{"compound": "amorphous InGaZnO4 of low density (5.53 g/cm³)", "system": "In atom (bonded to 5 O; 2.94 Å from the defect) at interstitial H (charge -1; as H on metal; nearest metals In at 1.7 Å, Ga at 2.9 Å, In at 2.9 Å, Ga at 3.4 Å and Ga at 3.5 Å)", "method": "HSE06 on r2SCAN geometries", "remark": "such values missed their lab check, which had only other elements; a learned potential made the glass; usually not the lowest form at this charge; includes a lasting rearrangement of the glass", "quadrupole coupling C_Q of ¹¹⁵In [MHz]": -203}